PW91 predicts that AlBi2ScO6 (R3) has an effective mass of electrons of 0.55 m₀.
DFT (r2SCAN) predicts that InBN2 (R3m) (at 10 GPa) has an effective mass of electrons of 0.22 m₀.
DFT (LDA) gives PtSnZrSe6 (R3) (remark: doubtful: the gap is so narrow that the bands may be inverted) an effective mass of electrons of 1.16 m₀.
DFT (PBEsol) predicts that Ge2COS (Cc) has an effective mass of electrons of 0.37 m₀.
DFT (PBEsol) predicts that In3AlP4 (R3m) has an effective mass of electrons of 0.08 m₀.
revTPSS gives ordered Cd2MnS1.5Se1.5 (P3m1) an effective mass of electrons of 0.09 m₀.
SCAN gives SrSnO3 (P4/mbm) an effective mass of electrons of 0.30 m₀.
PW91 gives ordered BaZr0.5Ti0.5O3 (P4/mmm) (at 8 GPa) (remark: doubtful) an effective mass of electrons of 0.68 m₀.